DFT results

PET-MAD-S 1.6 (machine-learned potential) predicts that CdAsP (I212121, orthorhombic) has a mixing energy relative to CdAs2 and CdP2 in the I4122 structure of 19.98 meV/atom.